r²SCAN run on Be8Zn8Ge16PN31 (110) in P1 finished: surface energy = 1.82 J/m2
r²SCAN run on Ir2LiO4 in P2/m finished: shear modulus = 37 GPa, Young's modulus = 97 GPa
r2SCAN0 run on In8Sc7AcF48 in R-3 finished: density = 3.81 g/cm³, energy above competing phases = 25 meV/atom
r2SCAN (on a learned potential's structures, which DFT didn't relax again where its forces were small, with any size correction from that potential's own relaxations) run on Sr4GeO6 in R-3c, ion: O, by: vacancy, directions: 3 (remark: here with no correction for the supercell's size) finished: migration barrier for O by vacancies in all three directions = 0.86 eV